According to DFT (r2SCAN), IrBiSb [P2_1/c, no. 14] has a theoretical lowest direct bandgap of 0.41 eV and a theoretical band-gap energy (incl. SOC) of 0.10 eV.
According to hybrid DFT (HSE06), Tl3Ca2TaS6 [C2/m] has a theoretical lowest direct bandgap of 1.52 eV, a theoretical band-gap energy (incl. SOC) of 1.10 eV and a theoretical spin-orbit-corrected direct band-gap energy of 1.35 eV.
According to hybrid DFT (HSE06), La2MgRhO6 [P-1] has a theoretical lowest direct bandgap of 1.47 eV.
According to hybrid DFT (HSE06), Ba2Cu2CrF12 [P-1, no. 2] has a theoretical lowest direct bandgap of 0.57 eV.
At the hybrid DFT (HSE06) level, CePaVO6 [P-31c, no. 163] shows a theoretical lowest direct bandgap of 1.62 eV.
At the hybrid DFT (HSE06) level, Sr6As2PI3 [C2/m] shows a theoretical lowest direct bandgap of 2.30 eV, a theoretical band-gap energy (incl. SOC) of 2.07 eV and a theoretical spin-orbit-corrected direct band-gap energy of 2.28 eV.
At the hybrid DFT (HSE06) level, FrLiMnS2 [I-4m2, no. 119] shows a theoretical lowest direct bandgap of 3.76 eV and a theoretical band-gap energy (incl. SOC) of 3.46 eV.
At the hybrid DFT (HSE06) level, Rb3ZnF6 [I4/m] shows a theoretical lowest direct bandgap of 1.14 eV.
At the hybrid DFT (HSE06) level, Cs2NaLi3As2 [Pm] shows a theoretical lowest direct bandgap of 1.21 eV and a theoretical band-gap energy (incl. SOC) of 1.20 eV.
According to hybrid DFT (HSE06), RbTlSbF5 [Cmcm, no. 63] has a theoretical lowest direct bandgap of 5.40 eV, a theoretical band-gap energy (incl. SOC) of 5.22 eV and a theoretical spin-orbit-corrected direct band-gap energy of 5.22 eV.
At the hybrid DFT (HSE06) level, calcium ethanedioate [C2/m, no. 12] shows a theoretical lowest direct bandgap of 5.09 eV and a theoretical band-gap energy (incl. SOC) of 4.94 eV.
At the DFT (r2SCAN) level, NaTl3(SeO3)2 [P-3m1, no. 164] shows a theoretical lowest direct bandgap of 3.59 eV and a theoretical band-gap energy (incl. SOC) of 3.20 eV.